First-principles data

Within r2SCAN meta-GGA, the carbon–lutetium complex (C_O–Lu_Hf) in m-HfO2 (global-minimum configuration found for each charge state) (remark: not checked against measurements) is found to have a relaxation volume in charge state +3 with the Fermi level at the valence band maximum of 8.3 Å3, a relaxation volume for q = +3, E_F at the CBM of 10.9 Å3, a slope of defect formation energy vs. (001) biaxial tensile strain, charge state +3, Fermi level at VBM of -157 meV/% and a dE^f/dε under [100] uniaxial tension, charge state +3, E_F = E_V of 13 meV/%. Within HSE06 hybrid DFT, the calcium–zirconium complex (Ca_Al–Zr_Al) in alpha-Al2O3 (global-minimum configuration found for each charge state) (remark: not checked against measurements) is found to have a relaxation volume in charge state -1 with the Fermi level at the valence band maximum of 25.1 Å3 and a relaxation volume for q = -1, E_F at the CBM of 16.9 Å3.